{"formula": "RuYO4", "sg": "P21/c, monoclinic", "xc": "r²SCAN, with HSE06's ε∞", "maximum zone-center phonon frequency with LO-TO splitting [cm⁻¹]": 779, "greatest of the three principal refractive indices": 2.78}
{"formula": "AuCdAgGeTe4", "sg": "I-4, tetragonal", "case": "temperature: 300, bands: hse06", "xc": "Boltzmann transport with scattering in proportion to the density of states (r²SCAN's bands fitted to HSE06's, with spin-orbit coupling)", "undoped Seebeck coefficient at room temperature (scattering rate proportional to the DOS) [μV K⁻¹]": -116}
{"formula": "NiCs3O3", "sg": "P-1, triclinic", "xc": "r²SCAN+U", "density [g/cc]": 4.95}
{"formula": "Al2Cd4Ba", "sg": "I4/mmm, tetragonal", "xc": "r²SCAN", "ratio of the second-largest to the largest principal plasma energy": 1, "flat-surface absorptance averaged over the solar spectrum [%]": 24, "visible light transmittance of a film 10 nm thick [%]": 17, "plasmonic quality factor −ε_1/ε_2 at 350 nm": 1.74, "spectral reflectance at 350 nm [%]": 75, "reflectance difference between polarizations at 350 nm [points]": 2}
{"formula": "Ti8Ta5N15", "sg": "P-1", "xc": "r²SCAN", "bulk modulus K [GPa]": 285}
{"formula": "Bi15YO24", "sg": "Pm, monoclinic", "xc": "r²SCAN", "density [g/cc]": 8.78, "signed distance to the hull of all other phases (positive above) [meV/atom]": 34, "E_coh [eV/atom]": 4.08}
{"formula": "Al15La16SbO48", "sg": "R3, rhombohedral", "xc": "r²SCAN", "density [g/cc]": 6.52, "signed distance to the hull of all other phases (positive above) [meV/atom]": 56, "E_coh [eV/atom]": 6.70}
{"formula": "BaPbLa2Ga2O8", "sg": "P21", "xc": "r²SCAN", "enthalpy of formation [eV/atom]": -2.72}